| formula | space group | system | theory | remark | maximum displacement of a host atom from its unrelaxed position [Å] |
|---|---|---|---|---|---|
| BaPd2P | #141 | neutral C_i, supercell of 32 atoms | DFT-r2SCAN | - | 0.990 |
| ZnBi2MnO6 | #146 | neutral O_i, supercell of 30 atoms | DFT-HSE06 | - | 0.901 |
| Y10Sn3As3 | #189 | neutral O_i, supercell of 32 atoms | DFT-r2SCAN | - | 0.154 |
| Ca2BiTaO6 | #148 | neutral V_O, supercell of 30 atoms | DFT-HSE06 | doubtful: the cells may differ in a second way, such as a distortion that only some of them made, so their differences needn't come from the stated change | 0.982 |